| crystal | space group | experiment | functional | electronic part of the relative permittivity at the r²SCAN level |
|---|---|---|---|---|
| Zn₄In₂O₇ | P6₃/mmc | - | r²SCAN | 4.46 |
| PbTb₂I₂ | P-3m1 | - | r²SCAN | 12.77 |
| Ba₃Pb₆Te₂Se₇ | P-31m | - | r²SCAN | 10.11 |
| beta-NaGaO₂ | - | - | r²SCAN | 2.90 |
| La₂O₂(SO₄) | C2/c | - | r²SCAN | 3.58 |
| KLiBaSrH₆ | F-43m | - | r²SCAN | 3.68 |
| BaGa₂Te₄ | Cccm | - | r²SCAN | 7.55 |
| Cu2Ga2TeSe3 | C2 | - | r²SCAN | 10.24 |
| BiAlWO₆ | Pna2₁ | - | r²SCAN | 5.44 |
| Al₂WO₆ | Pbcn | - | r²SCAN | 4.53 |
| Pb₂ZnSi₂O₇ | Fddd | - | r²SCAN | 3.76 |
| Ag₃ZnO₄ | R-3m | - | r²SCAN | 7.07 |
| Li₂Ca₂MgSn₂Te₆ | R3m | - | r²SCAN | 9.54 |
| Zn₂TiSnN₄ | Pmn2₁ | - | r²SCAN | 6.56 |
| beta-Li₃BN₂ | - | - | r²SCAN | 3.54 |
| MoSe2 | P-6m2 | MoSe2 (2H, P63/mmc): electronic permittivity = 17.1 (in the basal plane, infrared reflectivity) | r²SCAN | 11.19 |
| wolframite InTaO4 | P2/c | - | r²SCAN | 4.50 |
| (XeF₂)(TeF₆) | R-3 | - | r²SCAN | 2.02 |
| Ga3F8 | C2/m | - | r²SCAN | 2.15 |
| LiBaAl₃N₄ | I4/m | - | r²SCAN | 4.98 |
| Zn₄GeTe₅ | P3m1 | - | r²SCAN | 11.17 |
| BiRhWO₆ | P3 | - | r²SCAN | 7.17 |
| B₂ONH | C2/m | - | r²SCAN | 2.73 |
| Ba3SrAg8Si4S16 | P-42m | - | r²SCAN | 5.75 |